Simulation summary

## intermetallic ScZr2Rh [Immm]
r2SCAN results
reflectance (450 nm): 50 %
reflectance (550 nm): 58 %
reflectance (633 nm): 58 %
reflectance (650 nm): 58 %

## CuSe2Cl [P21/c]
r2SCAN+rVV10 results
bulk modulus: 23 GPa

## CeNiBeSi2 [I-4m2]
r2SCAN results
formation energy: -0.67 eV/atom

## rubidium lead neptunium bromide (Rb2PbNpBr8) [P2/m]
r2SCAN+U results
magnetisation: 0.070 T

## lanthanum manganese oxide (La3MnO6) [Cmc21]
r2SCAN+U results
net magnetic moment: 0.40 μB/atom

## Rb2Cu3RhF12 [R-3m]
r2SCAN results
net magnetic moment: 0.10 μB/atom

## intermetallic Co2NiPt [Pmma]
r2SCAN results
volume: 12.0 Å³/atom

## BaCa4Zn2 [Cmmm]
r2SCAN results
interband ε2 (0.5 eV): 66
interband ε2 (0.75 eV): 45
interband ε2 (1 eV): 32
interband ε2 (1.25 eV): 24
interband ε2 (1.5 eV): 14
interband ε2 (2 eV): 6.4

## beta-LiPb [Pm-3m]
r2SCAN results
states at Fermi level with spin-orbit coupling: 0.33 per eV per atom

## potassium uranium sulfide (KUS2) [R-3m]
r2SCAN+rVV10 results
volume: 26.5 Å³/atom

## intermetallic Y3Pd2Al4 [C2/m]
r2SCAN results
electrons per atom (filled shells, Y 4d): 2.0
band centre from the Fermi level (filled shells, Y 4d): -2.21 eV
electrons per atom (filled shells, Pd 4d): 9.3
band centre from the Fermi level (filled shells, Pd 4d): -3.34 eV
electrons per atom (filled shells, Al 3p): 2.3
band centre from the Fermi level (filled shells, Al 3p): -2.31 eV

## La2Pd2GeSb [P-6m2]
r2SCAN results
width of hyperbolic range: 0.07 eV
mean interband ε2 from 800 to 2500 nm: 24

## intermetallic Pd2In2Bi [P4/mbm]
r2SCAN results
bulk modulus: 101 GPa

## potassium bismuth copper chloride (KBiCuCl6) [C2]
r2SCAN+rVV10 results
mean electron effective mass: 6.90 m_e

## C8H20Br2CoO6 [P-1]
r2SCAN+rVV10 results
quadrupole coupling size (Br): 95.4 MHz
highest NQR line (Br): 50.0 MHz

## lanthanum cobalt rhodium boride (LaCoRh2B) [P4/mmm]
r2SCAN results
electrons per atom (filled shells, Rh 4d): 8.2
band centre from the Fermi level (filled shells, Rh 4d): -2.82 eV
electrons per atom (filled shells, B 2p): 2.5
band centre from the Fermi level (filled shells, B 2p): -4.28 eV

## C6H3CsN2O6 [P-1]
r2SCAN+SOC results
valence spin splitting: 0.00 meV
valence spin splitting coefficient α: 0.00 eV Å
conduction spin splitting: 0.00 meV
conduction spin splitting coefficient α: 0.00 eV Å

## intermetallic NbPdPt2 [Pmmn]
r2SCAN results
resistivity times mean free path along worst axis: 28.0 ×10⁻¹⁶ Ω m²

## K3GdI6 [C2]
r2SCAN+rVV10 results
volume: 46.4 Å³/atom

## intermetallic V2RhGa [I4/mmm]
r2SCAN results
absorption of a small sphere in water (400 to 700 nm): 10 μm²/μm³
absorption of a small sphere in water (700 to 1350 nm): 3.1 μm²/μm³

## barium tin nitride (Ba6Sn2N) [P21/c]
r2SCAN results
bulk over shear modulus: 1.29
longitudinal sound speed: 2.78 km/s
transverse sound speed: 1.72 km/s
mean sound speed: 1.89 km/s
Debye temperature: 165 K
minimum lattice thermal conductivity: 0.30 W/(m K)

## TbMn4Al8 [I4/mmm]
r2SCAN results
formation energy: -0.37 eV/atom

## bismuth iron tin oxide (Bi2FeSnO6) [P21/c]
r2SCAN+U results
mean Bader basin volume (Bi): 17.0 Å³
mean Bader basin volume (Fe): 9.7 Å³
mean Bader basin volume (Sn): 9.8 Å³
mean Bader basin volume (O): 12.8 Å³

## ordered CaTe0.5Se0.5 [R-3m]
r2SCAN+rVV10 results
field gradient Vzz (Ca): 0.056 ×10²¹ V/m²
field gradient's asymmetry (Ca): 0.00
quadrupole coupling size (Ca): 0.056 MHz
highest NQR line (Ca): 0.012 MHz
field gradient Vzz (Te): 4.47 ×10²¹ V/m²
field gradient's asymmetry (Te): 0.00